| compound | symmetry | case | method | remark | result |
|---|---|---|---|---|---|
| barium strontium calcium oxide BaSr2CaO4 | Cmmm, #65 | - | PET-OMat-S (machine-learned potential) | - | cell volume per atom 17.8 Å³ per atom |
| silver yttrium gallium selenide Ag2YGaSe4 | I-4, #82 | - | PBE0 | - | elastic stiffness c33 65.11 GPa; elastic stiffness c44 13.23 GPa; Poisson's ratio (Hill) 0.396; longitudinal wave speed c_L in a polycrystal 3.505 km s⁻¹; transverse acoustic velocity v_T in polycrystalline form 1.457 km s⁻¹; Debye temperature from elastic constants 161.8 K |
| Ti2SnCGe2 | I-4m2, #119 | - | PBEsol | - | bulk modulus 88 GPa |
| beryllium copper tin telluride BeCu2SnTe4 | I-4, #82 | - | PET-OMat-S (machine-learned potential) | - | cell volume per atom 27.6 Å³ per atom |
| Ti-Ta-Cd compound TiTaCd2 | P4/mmm, #123 | - | HISS | - | theoretical E_g 0.00 eV |
| CsNaPbF6 | P312 | - | r²SCAN+rVV10 | - | formation energy per atom -2.61 eV/atom |
| Co-Ni-Cu-Sn compound Co2NiCu3Sn6 | R-3, #148 | - | MACE-MPA-0 (machine-learned potential) | - | formation energy per atom -0.07 eV/atom |
| yttrium vanadium oxide YVO4 | I4_1/amd, #141 | - | PBEsol | - | formation energy per atom -3.10 eV/atom |
| Sr-Ir-Zn compound SrIrZn2 | R3m, #160 | -3% biaxial strain parallel to (0001) | HSE06 | - | lowest zone-center optical phonon frequency (negative if imaginary) 65.84 cm⁻¹ |
| HfZrBr8 | P2 | - | r²SCAN+D3(BJ)-ATM | - | cell volume per atom 32.8 Å³ per atom |
| Al-Zr-Au compound AlZr2Au3 | P4/mmm, #123 | - | PBEsol | - | cell volume per atom 17.8 Å³ per atom |
| SbSO | I4/mmm | - | PBEsol | - | formation energy per atom -0.75 eV/atom |
| Cd3Zn2SSe4 | Imm2, #44 | +1.5% biaxial strain parallel to (001), zero out-of-plane strain | r2SCAN | without LO-TO splitting | highest Γ-point phonon frequency 272 cm⁻¹ |
| Ti-Ta-Sn compound Ti2TaSn | Cmcm, #63 | - | r²SCAN+SOC | - | mean density of states in a window of roughly ±0.2 eV centred on E_F 0.813 states/eV per atom |
| Ba3Lu2O6 | I4/mmm | - | vdW-DF2 | - | cell volume per atom 19.4 Å³ per atom |
| lutetium silicide LuSi | Cmcm, #63 | in the unit cell of HfSi | r2SCAN | without LO-TO splitting | highest Γ-point phonon frequency 432 cm⁻¹ |
| Ga2Au2Se3Te | R3m, #160 | - | MN15-L | - | mean density of states in a window of roughly ±0.2 eV centred on E_F 0.329 states/eV per atom |
| CsZnAs | P-6m2 | - | LAK | - | m_e* 0.10 m_0 |
| potassium cadmium phosphide KCdP | P6_3/mmc, #194 | - | r2SCAN | - | hole conductivity effective mass (directional harmonic mean) 0.140 m_0 |
| GeSi3 | P2/m, #10 | - | r2SCAN | - | theoretical density 3.142 g/cc; average distance from each atom to its closest neighbor 2.361 Å; lattice parameter a 6.396 Å; cell length b 3.873 Å; c-axis length 6.693 Å; β (conventional cell) 90.00 degrees |
| aluminum indium arsenide AlIn2As3 | P6_322, #182 | - | HISS | - | longitudinal wave speed c_L in a polycrystal 4.205 km s⁻¹; transverse acoustic velocity v_T in polycrystalline form 1.827 km s⁻¹; Debye temperature from elastic constants 221.8 K |
| strontium silver oxide SrAg2O2 | I4_1/amd, #141 | - | PBEsol | - | m_e* 0.96 m_0 |
| cesium beryllium phosphide CsBeP | P-6m2, #187 | - | PBEsol | doubtful | hole conductivity effective mass (directional harmonic mean) 0.456 m_0 |
| BaPdO3 | P6322 | on the lattice of CaPdO3 | B3PW91 | - | theoretical E_g 3.68 eV |